Simulation summary

* TaW (space group Cmmm), (100) surface, 9.7 Å film: SevenNet-0 (machine-learned potential) surface energy 3.20 J/m²
* 4H-Ge (0001) surface, 13.1 Å thick hydrogen-passivated film: PBEsol electron affinity 4.11 eV